Computed values

NiAs-type molybdenum mononitride (No. 194) by DFT-LDA -> electronic density of states near the Fermi level (within about 0.2 eV) 0.481 states/eV per atom, average Fermi velocity 6.802 10⁵ m/s